Simulation summary

FSG (SiOF) with 7 at.% F (modeled as Si36F8O68), one Ne atom by transition-state theory on PBE0-D3(BJ) on r2SCAN+rVV10 geometries (remark: not checked against measurements; the glass is a bond-switching model; uncertain by an order of magnitude or more; a real film may be far more permeable; in some cells the top is approximate, as no saddle converged) → base-10 logarithm of the dilute-gas permeability P in mol/(m s Pa) at 25 °C, median across 5 cells -19.0, base-10 logarithm of the dilute-gas permeability P in mol/(m s Pa) at 200 °C, median across 5 cells -17.0, base-10 logarithm of the dilute-gas permeability P in mol/(m s Pa) at 400 °C, median across 5 cells -15.9, base-10 logarithm of the dilute-gas permeability P in mol/(m s Pa) at 900 °C, median across 5 cells -14.9
hydrogenated amorphous silicon carbonitride (SiCN:H) with 21% H (modelled as Si46N32C26H28), one HF molecule by transition-state theory on r2SCAN+rVV10 (remark: not checked against measurements; the glass is a bond-switching model; for the intact gas, which may also react with the glass; may be too low, as a cell with no path isn't counted; uncertain by an order of magnitude or more; a real film may be far more permeable; in some cells the gas reacts beyond the saddle, or one of the path's saddles is unconfirmed, so the barrier may be too low) → base-10 logarithm of the dilute-gas permeability P in mol/(m s Pa) at 200 °C, median across 3 cells -18.6, base-10 logarithm of the dilute-gas permeability P in mol/(m s Pa) at 400 °C, median across 3 cells -17.4
hydrogenated amorphous carbon (a-C:H) with 36% H (modelled as C96H54), one Kr atom, at one cell's bottleneck, in a ring of 21 C atoms, centred 1.72 Å from the nearest atom of the undisturbed glass, closest contact Kr to H 2.11 Å by transition-state theory on r2SCAN+rVV10 (remark: not checked against measurements; the glass is a bond-switching model; uncertain by an order of magnitude or more; a real film may be far more permeable) → decadic logarithm of the gas permeability coefficient in mol·m⁻¹·s⁻¹·Pa⁻¹ for that cell at infinite dilution and 25 °C -62.8, decadic logarithm of the gas permeability coefficient in mol·m⁻¹·s⁻¹·Pa⁻¹ for that cell at infinite dilution and 200 °C -44.8, decadic logarithm of the gas permeability coefficient in mol·m⁻¹·s⁻¹·Pa⁻¹ for that cell at infinite dilution and 400 °C -35.7
organosilica glass (SiCOH) with equimolar CH3 and Si (model composition Si22C22O33H66), one HCl molecule, at one cell's bottleneck, centred 1.44 Å from the nearest atom of the undisturbed glass, closest contact H to O 1.96 Å by transition-state theory on r2SCAN+rVV10 (remark: not checked against measurements; the glass is a bond-switching model; may hold only below about 10^5 Pa; a lower path may be missing; the top is approximate, as no saddle converged; uncertain by an order of magnitude or more; a real film may be far more permeable) → decadic logarithm of the gas permeability coefficient in mol·m⁻¹·s⁻¹·Pa⁻¹ for that cell at infinite dilution and 25 °C -16.3
amorphous phase of Al2O3, one He atom, at one cell's bottleneck, in a ring of 6 Al and 6 O atoms, centred 1.7 Å from the nearest atom of the undisturbed glass, closest contact He to O 2.06 Å by transition-state theory on r2SCAN+rVV10 (remark: not checked against measurements; a learned potential made the glass; uncertain by an order of magnitude or more; a real film may be far more permeable) → decadic logarithm of the gas permeability coefficient in mol·m⁻¹·s⁻¹·Pa⁻¹ for that cell at infinite dilution and 25 °C -37.5, decadic logarithm of the gas permeability coefficient in mol·m⁻¹·s⁻¹·Pa⁻¹ for that cell at infinite dilution and 200 °C -28.5, decadic logarithm of the gas permeability coefficient in mol·m⁻¹·s⁻¹·Pa⁻¹ for that cell at infinite dilution and 400 °C -24.0
hydrogenated amorphous silicon, with 10% H (modelled as H12Si108), one CO2 molecule by transition-state theory on r2SCAN+rVV10 (remark: not checked against measurements; a learned potential made the glass; for the intact gas, which may also react with the glass; may be too low, as a cell with no path isn't counted; uncertain by an order of magnitude or more; a real film may be far more permeable) → log10 of the permeability in mol/(m s Pa) (dilute gas, 25 °C, median from one cell) -40.9, log10 of the permeability in mol/(m s Pa) (dilute gas, 200 °C, median from one cell) -31.7, log10 of the permeability in mol/(m s Pa) (dilute gas, 400 °C, median from one cell) -26.9
amorphous phase of Si4O5N2, one NH3 molecule by transition-state theory on r2SCAN+rVV10 (remark: not checked against measurements; a learned potential made the glass; may hold only below about 10^-3 Pa; uncertain by an order of magnitude or more; a real film may be far more permeable; in some cells a lower path may be missing, or one of the path's saddles is unconfirmed, so the barrier may be too low) → base-10 logarithm of the dilute-gas permeability P in mol/(m s Pa) at 25 °C, median across 5 cells -33.5
hydrogenated amorphous SiCN with 39 atomic percent hydrogen (simulated as Si36N22C28H54), one H2 molecule, at one cell's bottleneck, centred 2.11 Å from the nearest atom of the undisturbed glass, closest contact H to H 1.90 Å by transition-state theory on r2SCAN+rVV10 (remark: not checked against measurements; the glass is a bond-switching model; what the saddle joins is unconfirmed; the top is approximate, as no saddle converged; uncertain by an order of magnitude or more; a real film may be far more permeable) → decadic logarithm of the gas permeability coefficient in mol·m⁻¹·s⁻¹·Pa⁻¹ for that cell at infinite dilution and 25 °C -14.6, decadic logarithm of the gas permeability coefficient in mol·m⁻¹·s⁻¹·Pa⁻¹ for that cell at infinite dilution and 200 °C -13.7, decadic logarithm of the gas permeability coefficient in mol·m⁻¹·s⁻¹·Pa⁻¹ for that cell at infinite dilution and 400 °C -13.2
phosphosilicate glass (PSG) with P:Si = 1:8 (Si32P4O74 model), one He atom by transition-state theory on PBE0-D3(BJ) on r2SCAN+rVV10 geometries (remark: not checked against measurements; the glass is a bond-switching model; uncertain by an order of magnitude or more; a real film may be far more permeable) → base-10 logarithm of the dilute-gas permeability P in mol/(m s Pa) at 25 °C, median across 5 cells -16.6, base-10 logarithm of the dilute-gas permeability P in mol/(m s Pa) at 200 °C, median across 5 cells -15.3, base-10 logarithm of the dilute-gas permeability P in mol/(m s Pa) at 400 °C, median across 5 cells -14.7, base-10 logarithm of the dilute-gas permeability P in mol/(m s Pa) at 900 °C, median across 5 cells -14.0
amorphous phase of Si2N2O, one Ar atom, at one cell's bottleneck, in a ring of 6 Si, 5 N and 1 O atoms, centred 1.56 Å from the nearest atom of the undisturbed glass, closest contact Ar to O 2.23 Å by transition-state theory on r2SCAN+rVV10 (remark: not checked against measurements; a learned potential made the glass; uncertain by an order of magnitude or more; a real film may be far more permeable) → decadic logarithm of the gas permeability coefficient in mol·m⁻¹·s⁻¹·Pa⁻¹ for that cell at infinite dilution and 25 °C -118.8, decadic logarithm of the gas permeability coefficient in mol·m⁻¹·s⁻¹·Pa⁻¹ for that cell at infinite dilution and 200 °C -80.2, decadic logarithm of the gas permeability coefficient in mol·m⁻¹·s⁻¹·Pa⁻¹ for that cell at infinite dilution and 400 °C -60.7, decadic logarithm of the gas permeability coefficient in mol·m⁻¹·s⁻¹·Pa⁻¹ for that cell at infinite dilution and 900 °C -41.0
porous organosilicate glass (SiCOH) with two methyl groups to three Si (modelled as Si27C18O45H54), one H2O molecule by transition-state theory on PBE0-D3(BJ) on r2SCAN+rVV10 geometries (remark: the same calculation in r2SCAN+rVV10 missed its lab check on average over such films; the glass is a bond-switching model; may hold only below about 10^5 Pa; uncertain by an order of magnitude or more; a real film may be far more permeable; in some cells one of the path's saddles is unconfirmed, so the barrier may be too low, or a lower path may be missing) → base-10 logarithm of the dilute-gas permeability P in mol/(m s Pa) at 25 °C, median across 5 cells -11.1
amorphous phase of SiO2, one HCl molecule by transition-state theory on PBE0-D3(BJ) on r2SCAN+rVV10 geometries (remark: not checked against measurements; a learned potential made the glass; may hold only below about 10^5 Pa; uncertain by an order of magnitude or more; a real film may be far more permeable) → base-10 logarithm of the dilute-gas permeability P in mol/(m s Pa) at 25 °C, median across 5 cells -37.0
hydrogenated amorphous SiC with 42 atomic percent hydrogen (simulated as Si40C44H60), one CH4 molecule by transition-state theory on PBE0-D3(BJ) on r2SCAN+rVV10 geometries (remark: not checked against measurements; the glass is a bond-switching model; uncertain by an order of magnitude or more; a real film may be far more permeable; in some cells a lower path may be missing) → base-10 logarithm of the dilute-gas permeability P in mol/(m s Pa) at 25 °C, median across 5 cells -56.4, base-10 logarithm of the dilute-gas permeability P in mol/(m s Pa) at 200 °C, median across 5 cells -41.3, base-10 logarithm of the dilute-gas permeability P in mol/(m s Pa) at 400 °C, median across 5 cells -33.5
amorphous organosilicate dielectric (SiCOH) averaging 0.33 methyl groups per silicon atom (simulated as Si30C10O55H30), one Kr atom by transition-state theory on PBE0-D3(BJ) on r2SCAN+rVV10 geometries (remark: not checked against measurements; the glass is a bond-switching model; uncertain by an order of magnitude or more; a real film may be far more permeable) → base-10 logarithm of the dilute-gas permeability P in mol/(m s Pa) at 25 °C, median across 5 cells -26.0, base-10 logarithm of the dilute-gas permeability P in mol/(m s Pa) at 200 °C, median across 5 cells -21.5, base-10 logarithm of the dilute-gas permeability P in mol/(m s Pa) at 400 °C, median across 5 cells -19.2
Si28B6P4O75 glass (a borophosphosilicate with Si, B and P in the atomic proportions 14:3:2), one Kr atom by transition-state theory on r2SCAN+rVV10 (remark: not checked against measurements; the glass is a bond-switching model; uncertain by an order of magnitude or more; a real film may be far more permeable; in some cells counted from a lower form of the glass) → base-10 logarithm of the dilute-gas permeability P in mol/(m s Pa) at 25 °C, median across 5 cells -40.4, base-10 logarithm of the dilute-gas permeability P in mol/(m s Pa) at 200 °C, median across 5 cells -30.7, base-10 logarithm of the dilute-gas permeability P in mol/(m s Pa) at 400 °C, median across 5 cells -25.8, base-10 logarithm of the dilute-gas permeability P in mol/(m s Pa) at 900 °C, median across 5 cells -20.8
hybrid organosilica glass (SiCOH) with CH2 substituted for one in four bridging oxygens (simulation cell Si32C16O48H32), one Ar atom, at one cell's bottleneck, in a ring of 8 Si, 2 C and 6 O atoms, centred 1.72 Å from the nearest atom of the undisturbed glass, closest contact Ar to H 2.66 Å by transition-state theory on r2SCAN+rVV10 (remark: not checked against measurements; the glass is a bond-switching model; uncertain by an order of magnitude or more; a real film may be far more permeable) → decadic logarithm of the gas permeability coefficient in mol·m⁻¹·s⁻¹·Pa⁻¹ for that cell at infinite dilution and 200 °C -20.5, decadic logarithm of the gas permeability coefficient in mol·m⁻¹·s⁻¹·Pa⁻¹ for that cell at infinite dilution and 400 °C -18.4
H-containing amorphous SiOCN (11 at.% H, simulated as Si40O40N18C10H14), one Cl2 molecule by transition-state theory on rev-vdW-DF2 on r2SCAN+rVV10 geometries (remark: not checked against measurements; the glass is a bond-switching model; for the intact gas, which may also react with the glass; may be too low, as a cell with no path isn't counted; uncertain by an order of magnitude or more; a real film may be far more permeable) → base-10 logarithm of the dilute-gas permeability P in mol/(m s Pa) at 200 °C, median across 2 cells -22.5, base-10 logarithm of the dilute-gas permeability P in mol/(m s Pa) at 400 °C, median across 2 cells -20.6
H-containing amorphous SiBCN (8 at.% H, simulated as Si28B24N54C8H10), one Kr atom by transition-state theory on PBE0-D3(BJ) on r2SCAN+rVV10 geometries (remark: not checked against measurements; the glass is a bond-switching model; uncertain by an order of magnitude or more; a real film may be far more permeable) → base-10 logarithm of the dilute-gas permeability P in mol/(m s Pa) at 200 °C, median across 5 cells -36.3, base-10 logarithm of the dilute-gas permeability P in mol/(m s Pa) at 400 °C, median across 5 cells -29.8
H-free a-SiO_xC_y with 9 at.% C (cell composition Si42C10O64), one N2 molecule by transition-state theory on r2SCAN+rVV10 (remark: not checked against measurements; the glass is a bond-switching model; for the intact gas, which may also react with the glass; uncertain by an order of magnitude or more; a real film may be far more permeable; in some cells the top is approximate, as no saddle converged) → base-10 logarithm of the dilute-gas permeability P in mol/(m s Pa) at 25 °C, median across 5 cells -26.3, base-10 logarithm of the dilute-gas permeability P in mol/(m s Pa) at 200 °C, median across 5 cells -22.1, base-10 logarithm of the dilute-gas permeability P in mol/(m s Pa) at 400 °C, median across 5 cells -19.9, base-10 logarithm of the dilute-gas permeability P in mol/(m s Pa) at 900 °C, median across 5 cells -17.6
amorphous SiN:H containing 20 at.% hydrogen (modeled as Si44N62H26), one H2O molecule by transition-state theory on rev-vdW-DF2 on r2SCAN+rVV10 geometries (remark: not checked against measurements; the glass is a bond-switching model; for the intact gas, which may also react with the glass; may be too low, as a cell with no path isn't counted; uncertain by an order of magnitude or more; a real film may be far more permeable; in some cells the gas reacts beyond the saddle) → base-10 logarithm of the dilute-gas permeability P in mol/(m s Pa) at 200 °C, median across 4 cells -31.2, base-10 logarithm of the dilute-gas permeability P in mol/(m s Pa) at 400 °C, median across 4 cells -26.6
a-SiOₓ (x = 1.75, Si40O70 model), one Ar atom by transition-state theory on r2SCAN+rVV10 (remark: not checked against measurements; the glass is a bond-switching model; may hold only below about 10^5 Pa; uncertain by an order of magnitude or more; a real film may be far more permeable) → base-10 logarithm of the dilute-gas permeability P in mol/(m s Pa) at 25 °C, median across 5 cells -33.8